At the r2SCAN level, a Zn atom (bonded to 4 O and 1 H; to 4 O without the defect; 2.12 Å from the defect) at interstitial H (charge -1; as H on metal; nearest metals In at 1.8 Å, Zn at 1.9 Å, Zn at 2.1 Å, Zn at 2.3 Å and In at 3.2 Å) in amorphous InGaZnO4 (cooled at 3 K/ps) (remark: not checked against measurements; a learned potential made the glass; usually not the lowest form at this charge; includes a lasting rearrangement of the glass; without the cell's charged background, about 0.2 eV higher per unit of positive charge; with the core hole its sign may differ) shows an initial-state zinc 1s core-electron binding energy minus its mean value in the film without defects of 0.29 eV and a Zn 1s binding energy shift without final-state effects, relative to the same atom in the absence of the defect of 0.23 eV.